{"compound": "a-InGaZnO₄ (6.9 OH/nm²)", "system": "N atom (in C7H11NZr; bonded to 2 C and Zr, and to Ga of the surface) of the adsorbed product of the step O-H* + O-Zr(C5H5)(NMe2)2* → (O)2Zr(C5H5)(NMe2)* + HNMe2 (earlier: ZrCp(NMe2)3 binds at O-H and loses NMe2 as HNMe2), coverage = 0.86/nm2", "method": "r2SCAN ΔSCF on r2SCAN+rVV10 geometries", "remark": "not checked against measurements; one small patch, and a learned potential made the glass; the surface is metastable, as it has a lower form; the product may have lower forms", "N 1s chemical shift relative to N bonded to 2 C and Zr in gaseous cyclopentadienyltris(dimethylamido)zirconium, averaged over 3 such atoms [eV]": 1.18, "initial-state part of the N 1s shift (relative to N bonded to 2 C and Zr in gaseous ZrCp(NMe2)3, a mean over 3 such atoms) [eV]": 2.11, "final-state (screening) part of the N 1s shift (relative to N bonded to 2 C and Zr in gaseous ZrCp(NMe2)3, a mean over 3 such atoms) [eV]": -0.93}
{"compound": "Al₃Zr intermetallic", "space_group": "I4/mmm", "system": "freestanding 0.71 nm thick membrane with (110) surface orientation, made, D0_23, 5 layers, both faces aluminum-terminated", "method": "PBEsol + non-self-consistent spin-orbit coupling on rescaled r2SCAN geometries", "Fermi-level DOS per atom [states/(eV atom)]": 0.568}
{"compound": "*CCHCH₂CHC + *O → *CCHCHCHC + *OH on Pt(111)", "method": "harmonic transition-state theory on RPBE//rev-vdW-DF2", "common logarithm of the rate constant of the forward reaction in s⁻¹ per site, at 200 °C and unit coverages": 0.0, "common logarithm of the rate constant of the forward reaction in s⁻¹ per site, at 300 °C and unit coverages": 2.4, "common logarithm of the rate constant of the forward reaction in s⁻¹ per site, at 400 °C and unit coverages": 4.0, "common logarithm of the rate constant of the back reaction in s⁻¹ per site, at 300 °C and unit coverages": 0.0}
{"compound": "amorphous GaZnO_x (Ga/Zn = 1/1)", "system": "metal with a share of the trapped electrons at interstitial H (charge -1; with two electrons trapped on metals)", "method": "LAK ΔSCF on r2SCAN geometries", "remark": "not checked against measurements; a learned potential made the glass; without the cell's charged background, about 0.2 eV higher per unit of positive charge; some sites may ionize in a larger cell; most sites include a lasting rearrangement of the glass", "average Zn 2p binding energy shift of the 5 Zn atoms coordinated by 2 O, with respect to the Zn average in the defect-free film [eV]": 0.25, "average Zn 2p binding energy shift of the 22 Zn atoms coordinated by 3 O, with respect to the Zn average in the defect-free film [eV]": -0.23}
{"compound": "a-InGaZnO (In:Ga:Zn = 2:1:1)", "system": "H atom (neighbours Ga at 1.63 Å (which has 4 O), Zn at 1.91 Å (4 O); nearest O at 2.35 and 2.44 Å) at an O vacancy with one H 3.2 Å away (charge 0; as H on metal; the missing O was bonded to 2 Ga and 1 Zn; the metals nearest to the vacant site are Ga at 1.8 Å, In at 1.9 Å, Zn at 1.9 Å, Ga at 3.2 Å and Ga at 3.3 Å)", "method": "HSE06 on r2SCAN geometries", "remark": "a learned potential made the glass; this form is never the stable one in HSE06", "l = 0 component of the spin population in the atom's PAW augmentation sphere [electrons]": 0.002}
{"compound": "Si(OEt)4 adsorbed on aminated monoclinic HfO2(001), with 3.8 bridging NH2 and 3.8 bridging OH per nm²", "system": "undissociated, 0.95 molecules/nm²", "method": "HSE06-D3//r2SCAN+rVV10", "remark": "not checked against measurements; the surface is metastable, as it has a lower form", "adsorption energy (negative if bound) [eV]": -1.58}
{"compound": "RhAl", "space_group": "Pm-3m", "system": "Mn migration by the vacancy mechanism, on Rh's site, paired with a vacancy of Rh", "method": "RPBE on r2SCAN geometries", "remark": "the same calculation in r2SCAN missed its lab check; an upper bound", "activation energy for diffusion with a frozen-in vacancy concentration [eV]": 3.10}
{"compound": "Al", "space_group": "Fm3̄m", "system": "random distribution of Ag on the Al sublattice, concentration of 5.8 per 100 host sites", "method": "DFT (PBEsol)", "atomic RMSD from ideal lattice sites [Å]": 0.01, "maximum principal strain relative to the perfect crystal at equal volume, in any cell, ±2 percentage points [%]": 0.8}
{"compound": "amorphous InZnO_x (In/Zn = 1/2)", "system": "O atom (bonded to 2 In and 2 Zn at 1.96 to 2.24 Å), pristine, quenched model 4", "method": "DFT (r2SCAN)", "remark": "such values missed their lab check; a learned potential made the glass", "¹⁷O quadrupole coupling constant (C_Q) [MHz]": -1.67, "asymmetry parameter η of the electric field gradient tensor": 0.70}
{"compound": "reaction Al(Me-amd)(CH3)2* → Al(CH3)2* + Me-amd* on Al/Cu-terminated θ-CuAl2(101)", "system": "Me-amd: N,N'-dimethylacetamidinate", "method": "r2SCAN+rVV10//rev-vdW-DF2", "remark": "this method puts whole depositions too far uphill", "reaction energy with each species adsorbed separately [eV]": 0.26}
{"compound": "a-InGaZnO (In:Ga:Zn = 3:1:1)", "system": "O atom (bonded to 2 In and 2 Zn at 1.88 to 2.22 Å), pristine, quenched model 7", "method": "DFT (r2SCAN)", "remark": "such values missed their lab check; a learned potential made the glass; the sign means little, as η is near 1", "¹⁷O quadrupole coupling constant (C_Q) [MHz]": 2.89, "asymmetry parameter η of the electric field gradient tensor": 0.97}
{"compound": "unimolecular gas-phase decomposition of Cr(CO)₅(PH₃) to Cr(CO)₅ + PH₃", "method": "B2GP-PLYP-D3(BJ)//ωB97X-D3(BJ)", "remark": "not checked against measurements", "bond dissociation energy at 0 K [eV]": 1.91}
{"compound": "a-InGaZnO (In:Ga:Zn = 1:4:1)", "system": "In atom (bonded to 5 O; 3.14 Å from the defect) at interstitial H (charge +1; as a hydroxyl; nearest metals Ga at 2.4 Å, In at 2.8 Å, Ga at 2.8 Å, Ga at 3.0 Å and In at 3.1 Å)", "method": "DFT (r2SCAN)", "remark": "not checked against measurements; a learned potential made the glass; without the cell's charged background, about 0.2 eV higher per unit of positive charge; with the core hole its sign may differ", "initial-state In 1s core-level binding energy shift relative to the In average in the defect-free film [eV]": -0.26, "initial-state contribution to the In 1s binding energy shift, referenced to the same atom with no defect present [eV]": 0.11}
{"compound": "the reaction CH3C(CH2)N* → CH3CN* + CH2* on Si-terminated CoSi2(111) precovered with 5.4 N per nm²", "system": "1.12 nm² cell", "method": "harmonic transition-state theory on rev-vdW-DF2", "remark": "this method missed its lab check on clean surfaces' barriers; the surface itself rearranges; the layer rearranges into a lower form than its reference; the layer has a lower arrangement that the search missed; the barrier may be too high, as the path starts above the reactants' lowest state; may include a further rebuilding of the surface; the layer is metastable", "common logarithm of the rate constant of the back reaction in s⁻¹ per site, at 300 °C and unit coverages": 1.9}
{"compound": "the gas-phase dissociative ionization e⁻ + Ge(NH2)(dmamp) → Ge(dmamp) + NH2⁺ + 2 e⁻", "system": "dmamp: 1-dimethylamino-2-methyl-2-propoxo", "method": "B2GP-PLYP-D3(BJ)//ωB97X-D3(BJ)", "remark": "not checked against measurements", "minimum energy thermochemically required for the reaction at 0 K [eV]": 14.56}
{"compound": "(101) face of alpha-cristobalite SiO₂ with 2.4 O-bound trimethylsilyl groups and 2.4 OH groups per square nanometre", "system": "surface Si atom (bonded to O and 2 C, and to C of the adsorbate; 1.3 Å below the adsorbate-free surface's top heavy atom) beside reacted NiCp2 (turned into C11H13Ni (with CH3 from the slab, on Si)), coverage = 0.61/nm2", "method": "r2SCAN on r2SCAN+rVV10 geometries", "remark": "one of several forms of this termination; other products may be lower", "Bader effective charge of silicon in the ground state [e]": 2.89, "Bader charge on Si in the core-hole state, including the charge of the hole [e]": 2.14}